Within r²SCAN, AuPd4In in P3m1 (on the lattice of AuAg4In) is found to have a mean distance to the nearest neighbour of 2.870 Å and a mean distance from the Pd site to its 12 nearest neighbours of 2.961 Å.

Within r²SCAN, In2GaAlP3Sb in #8 is found to have a mean electron effective mass of 0.13 electron masses.